We ran HSE06-D3//r2SCAN+rVV10 on AlMe2Cl adsorbed on hydroxylated α-Al2O3(0001), with 5.1 terminal OH and 5.1 bridging OH per nm² (coverage 0.73 per nm², intact) (remark: not checked against measurements) and found that its binding energy relative to ½ (Me2AlCl)2 in the gas phase (negative = more stable than the free molecule) is -1.23 eV. We ran optB88-vdW//r2SCAN+rVV10 on the reaction N-[C2H6ClSi]* + Hf(NMe2)4 → N-Hf(NMe2)3* + [C2H6ClSi]NMe2 (Hf(NMe2)4 = tetrakis(dimethylamido)hafnium) at a full inhibitor layer of dichlorodimethylsilane (bound by SiMe2Cl2 + H* → SiC2H6Cl* + HCl; 2.6 per nm²), less one molecule per cell, on amorphous Si3N4 with 4.3 NH2 and 4.3 NH per nm² (1.16 nm² cell) (remark: not checked against measurements; its edge-sharing tetrahedra may be unusually reactive; one patch of a glass that a learned potential made; the slab has a lower form) and found that its energy of the adsorbed products relative to the separated reactants is 1.48 eV and its net reaction energy with reactants and products at infinite separation is -0.13 eV. When 1,3-CHD* → cyclo[CH2CHCHCHCHCH]* + H* on the Ru(10-11) surface (chd: 1,3-cyclohexadiene) is calculated with harmonic transition-state theory on RPBE//rev-vdW-DF2, the log10 of the reverse rate coefficient in s⁻¹ per surface site at 300 °C, for unit coverages of the reacting species is 6.0 and the log10 of the fraction of gas-phase collisions with the surface that lead to reaction at 300 °C is 0.0. We ran B3LYP-D4/C-PCM on the aqueous Si(OSiH3)(OH)2-OH + H3PO4 reaction (Si–O cleavage, SiO2 cluster model) (3 further explicit waters, etchant at 1 mol/L, associative path) (remark: this method missed its lab check) and found that its ΔG at 25 °C from the lower to the upper of the two points defining the ωB97M-V barrier is 59.0 kJ mol⁻¹. We ran DLPNO-CCSD(T)/CBS//B3LYP-D4 plus ωB97M-V/SMD solvation on the H2O2-induced oxidation in water of the Ge–Si linkage in a GeH3–SiH3 cluster representing SiGe (3 further explicit waters, etchant at 1 mol/L, multistep oxidation) (remark: this method missed its lab check; ωB97M-V's barriers for Ge and SiGe are far above those from measured etch rates) and found that its Gibbs free energy barrier at 25 °C (largest rise from the reactants or any preceding minimum) is 142.2 kJ mol⁻¹ and its log10 of the per-bond transition state theory rate in s⁻¹ at 25 °C in 1 M etchant is -12.1. When H2O adsorbed on TiN(111) with F occupying all sites of the next N layer (coverage 1.08 per nm², intact) is calculated with r2SCAN+rVV10 (remark: an idealized termination), the net QTAIM charge of the adsorbate is 0.01 e and the ΔΦ_ads is 0.04 eV. We ran r2SCAN+rVV10 on gadolinium-doped Hf0.5Zr0.5O2 in the polar Pca2_1 phase, Gd on 6.25% of cation sites with compensating V_O on 1.56% of O sites ((111) film at -2% biaxial strain, one quasi-random Hf15Zr15Gd2O63 cell, uniform polarization reversal with the polar and spacer layers swapping roles) (remark: this method missed its lab check; real films switch at far lower fields) and found that its E_c (intrinsic, max. path slope, forward) is 8.2 MV/cm and its E_c,int from the path's maximum slope, backward direction is 6.8 MV/cm. When the band of the antisymmetric deformation of GeH3 bonded to Si (2 modes per cell) at the reacting site after the step GeH4(g) → GeH3* + H* (at an adatom and the nearest rest atom (bare Si and bare Si)) on clean Si(111)-2×2 with adatoms (1.5 nm² cell) is calculated with rev-vdW-DF2 (remark: the product may have lower forms), the intensity-weighted band centre (harmonic) is 846 cm^-1.